Calculated properties

[TASK] Si_Al point defect close to the interface of amorphous Al2O3 on amorphous SiO2, 0.1 Å from interface 2 in a-Al2O3, coordinated by 4 O (remark: one site in one model; shallow levels aren't counted; includes a wider rearrangement of the stack): equilibrium trap charge state with EF at Ev of a-Al2O3 = 1 e, stable charge state with the Fermi level at the conduction band minimum of a-Al2O3 = -1 e